Calculations on Li3Ni4O7 (R3) with r2SCAN yield an E_form of -1.49 eV/atom.